First-principles data

DFT (PBEsol) predicts that orthorhombic ordered Cs0.5Rb0.5NaZr0.5Ti0.5O3 in Amm2 has an E_form of -2.50 eV atom⁻¹.

HISS gives orthorhombic LaPd4Zn in Cmmm ((100)-plane biaxial strain: -3%) a volume of 17.7 Å³/atom.